DFT results

rev-vdW-DF2 run on yttrium oxyiodide (R3̄m), -1.2% biaxial strain in the (0001) plane finished: calculated smallest valence-to-conduction band gap at the same k-point = 2.214 eV
DFT-HSE06 run on silicon carbide (P3m1), -2% uniaxial strain along [1-100] finished: calculated smallest valence-to-conduction band gap at the same k-point = 3.844 eV, median photon energy of the optical transitions = 8.967 eV, strain energy = 6.575 meV per atom, uniaxial tensile stress (negative in compression) = -10.20 GPa [experimental value: unstrained SiC (3C, F-43m): smallest direct gap 6.0 eV (298 K)]
optB88-vdW run on In₂Al₃As₂Sb₃ (Cm) finished: calculated smallest valence-to-conduction band gap at the same k-point = 0.588 eV
DD-r²SCANH run on C2Cl4N3P (Cmcm), -2% uniaxial strain along [001] finished: calculated smallest valence-to-conduction band gap at the same k-point = 6.896 eV
evGW@r²SCAN run on CrAgLiO₄ (I4̄) finished: calculated smallest valence-to-conduction band gap at the same k-point = 5.623 eV, median photon energy of the optical transitions = 9.644 eV
RS-DDH run on Li3BiO4 (P2/c) finished: calculated smallest valence-to-conduction band gap at the same k-point = 4.032 eV
HSE06+D3(BJ) run on XeC₂O₄F₂ (C2/m) finished: calculated smallest valence-to-conduction band gap at the same k-point = 5.572 eV
r²SCAN0 run on Zn₅PbS₄Te₂ (R3) finished: calculated smallest valence-to-conduction band gap at the same k-point = 3.949 eV, median photon energy of the optical transitions = 6.939 eV